| Compound | Symmetry | Method | Result |
|---|---|---|---|
| CrMn2 | P-3m1 | r²SCAN | Im ε_inter at ħω = 3 eV 14; Im ε_inter at ħω = 5 eV 10 |
| Na2Cd(SO4)2·2H2O | P2_1/c | r²SCAN | formation energy relative to the convex hull 0.0 meV per atom; cohesive energy 4.02 eV per atom; ρ 3.16 g/cc |